## InAl$_2$P$_3$(010) surface (space group Imm2, no. 44), 17.8 Å film
r2SCAN results
remark: doubtful: it includes the strain energy of another functional's geometry
surface energy: 1.03 J/m²

## AlN (space group I4/mmm, no. 139), neutral V$_\text{Al}$, under -2% of biaxial strain in the (001) plane, 32-atom cell
LDA results
remark: doubtful: the moment doesn't fit the electron count, so bands are partly filled on this k-mesh
net spin moment of the cell: 0.624 μB
largest spin moment on one atom: 0.093 μB

## Cd$_3$SeS$_2$(100) surface (space group Imm2, no. 44), 4.2 Å film
HSE06@PBE results
calculated smallest direct gap: 2.924 eV

## Li2TiF6 (space group P42/mnm)
PET-MAD-S 1.6+D3(BJ) (machine-learned potential) results
energy of formation: -3.55 eV per atom

## NaYO$_2$ (space group R$\bar{3}$m, no. 166)
PBE results
calculated smallest direct gap: 4.289 eV

## Mg₃SSeTe (space group P3m1), (112̄0) slab, film thickness 4.3 Å
PBE0@PBE results
calculated smallest direct gap: 4.612 eV

## Si$_3$Ge$_2$C$_7$ (space group Cm, no. 8)
PET-MAD-S 1.6 (machine-learned potential) results
remark: doubtful: the cell and its end members may not have kept one structure
energy of mixing from Si5C7 and Ge5C7 in the Cm structure: 14.53 meV/atom

## ScGe2NbO8 (space group I-4), Sb substituting for Ge (site 1 of 2), 1 in 4
r²SCAN+D3(BJ) results
remark: doubtful: the moment doesn't fit the electron count, so bands are partly filled on this k-mesh
calculated widest gap near the Fermi level: 1.989 eV
calculated gap between filled and empty levels: 0.000 eV

## Ga2AlAsSb2 (space group P3m1), (11-20) surface, 8.5 Å film
PBEsol results
ionization potential: 4.78 eV

## stishovite (SiO$_2$), (001) surface, 6.7 Å film
HSE06@PBE results
ionization potential: 8.26 eV
observed: SiO2 (amorphous): ionisation energy = 9.4 eV

## rhombohedral Bi(0001) surface, 7.8 Å film
PBEsol results
mean distance to the nearest neighbour: 3.065 Å
distance between the film's outermost nuclei: 5.561 Å
shortest distance between two atoms: 3.065 Å

## Ga$_3$PAsSb (space group P3m1, no. 156), neutral V$_\text{Ga}$ (next to 3 As and 1 Sb), 24-atom cell
HSE06 results
remark: doubtful: the moment doesn't fit the electron count, so bands are partly filled on this k-mesh
calculated gap between filled and empty levels: 0.000 eV
net spin moment of the cell: 1.496 μB
largest spin moment on one atom: 0.180 μB

## Ba$_3$SrNb$_2$O$_9$ (space group P$\bar{3}$m1, no. 164), K$_\text{Ba}$ (12-fold site), 1 in 6
HSE06 results
remark: doubtful
net spin moment of the cell: 1 μB
largest spin moment on one atom: 0.196 μB

## AuCuSn8 (space group C222), (100) surface, 12.9 Å film
PBEsol results
surface energy: 0.68 J/m²

## CaPd$_2$Ge$_2$(100) surface (space group I4/mmm, no. 139), 6.5 Å film
PBE results
work function: 3.94 eV

## Mn3Co3AsSb2 (space group P-62m)
LDA results
density of states within about 0.4 eV of the Fermi level: 0.881 states/eV per atom
spin polarisation near the Fermi level: -52.38 %
largest spin moment on one atom: 2.876 μB

## GaAlS$_3$(010) surface (space group Cm, no. 8), 5.4 Å film
PBEsol results
ionization potential: 5.94 eV

## willemite-II Si$_3$N$_4$, neutral V$_\text{N}$, 28-atom cell
PBE results
mean outward shift of the defect site's first shell of neighbours: -0.059 Å
largest shift of a host atom: 0.079 Å

## Tl$_2$AlInSe$_4$(100) surface (space group I$\bar{4}$2m, no. 121), 4.0 Å film
PET-OMat-S (machine-learned potential) results
surface energy: 0.15 J/m²

## antifluorite Na$_2$Te(311) surface, 8.7 Å film
rSCAN results
calculated band gap: 1.68 eV

## Al2 Ga1 In1 N4 (space group P3m1)
HSE06@PBE results
calculated smallest direct gap: 2.152 eV

## HfTiO4 (space group I41/a)
HSEsol results
remark: doubtful: it includes the strain energy of another functional's geometry
energy of mixing from HfO2 and TiO2 in the P42/nmc structure: -62.89 meV/atom

## HfMoN$_2$ (space group P$\bar{6}$m2, no. 187), neutral V$_\text{Mo}$, 32-atom cell
RPBE results
density of states within about 0.4 eV of the Fermi level: 0.466 states/eV per atom

## In3Ga3P5As (space group P3m1), neutral As-on-Ga antisite (site 1 of 3), 36-atom cell, from the pure elements
LDA results
remark: doubtful: it includes the strain energy of another functional's geometry
defect formation energy: 1.87 eV